First-principles data

| compound | theory | remark | E_m of the substitutional P–Ru vacancy pair along [1-100] [eV] | E_m of the substitutional P–Ru vacancy pair along [11-2-2] [eV] | E_m^[1-100] (P interstitial/interstitialcy) [eV] | E_m^[11-2-2] (P interstitial/interstitialcy) [eV] |
|---|---|---|---|---|---|---|
| grain-boundary diffusion of P along the (11-23)[1-100] symmetric tilt boundary of hcp Ru | DFT-r2SCAN | this method missed its lab check | 1.54 | 1.77 | 0.85 | 1.84 |